Calculated properties

At the HSE06 level, CN [Pnnm] (-0.5% uniaxial strain along [010]) shows a mean atomic volume of 6.0 Å³ per atom.
At the BLYP level, SrPd4Ag [F-43m] shows a mean atomic volume of 20.2 Å³ per atom.
At the r²SCAN+SOC level, SrYZn₄ [Immm] shows a density of states within about 0.2 eV of the Fermi energy of 0.664 states/eV per atom.
According to GGA-PBEsol, ZnHgO₂ [C2/c] (-1.5% biaxial strain in the (001) plane) (remark: doubtful) has a static dielectric constant ε0 of 14.6.
According to HISS, GdAgO [P4/nmm] has a mean atomic volume of 19.4 Å³ per atom.
At the HSE06 level, SrMgPdGe2 [I-4m2] shows a compression modulus of 70 GPa.
At the rVV10 level, 2H-NbSe2 [P63/mmc] shows a density of states within about 0.2 eV of the Fermi energy of 1.012 states/eV per atom.
According to LDA, Pd₅In [R32] has a computed E_gap of 0.00 eV.
According to GGA-PBEsol, Pt₃CuAl₂ [P3m1] has a calculated density of 13.42 g/cm³, an average distance from each atom to its closest neighbor of 2.555 Å, an a of 2.817 Å, a lattice constant c of 12.65 Å and a mean distance d_avg of the 12 nearest atoms from the Pt site of 2.749 Å.
According to GLLB-SC, scheelite-type HfSiO4 [I41/a] (-1.2% biaxial strain in the (110) plane) has a computed Eg^dir of 8.132 eV.
According to SCAN+rVV10, cubic SrTiO₃ (+3.38% shear strain between [110] and [001]) has a computed E_gap of 2.20 eV. Experiment gives unstrained SrTiO3 (Pm-3m) a band gap of 3.2 eV (298 K).
At the r²SCAN level, Ga₅In₃Sb₈ [P3m1] shows a formation enthalpy of -0.20 eV per atom.
According to MS0, LaInAlGe₂ [P3m1] (remark: doubtful: it includes the strain energy of another functional's geometry) has a formation enthalpy of -0.42 eV per atom.
At the GGA-PBEsol level, Zn₂In₂O₅ [R3m] (remark: without LO-TO splitting) shows a highest phonon wavenumber at q = 0 (without LO–TO splitting) of 679 cm⁻¹.
At the HSE06 level, YNi₃Cu₂ [P6/mmm] (+1.5% biaxial strain in the (0001) plane) shows a minimum optical phonon frequency ω_min at the Γ point (imaginary modes negative) of 45.20 cm⁻¹.
According to HSE06, Pt₂MgGa [P4/mmm] has a density of states within about 0.2 eV of the Fermi energy of 0.209 states/eV per atom, an average electron speed at the Fermi level of 9.419 10⁵ m/s, a Hill shear modulus of 64.87 GPa, an aggregate Young's modulus Y (VRH) of 171.0 GPa, a C11 of 257.1 GPa and a C12 of 72.10 GPa.